- IrSi (Pnma), Ir vacancy: PBEsol + transition-state theory with r2SCAN vibrations (remark: the same calculation in r2SCAN missed its lab check on diffusion in compounds; the perfect crystal would probably distort at 0 K; a lower path may exist; the crystal distorts easily, so it may depend on the cell; an unusually small prefactor, for which the harmonic approximation is untested) log₁₀ of the defect's own diffusivity parallel to b (cm²/s, not multiplied by defect concentration) at 300 °C -29.4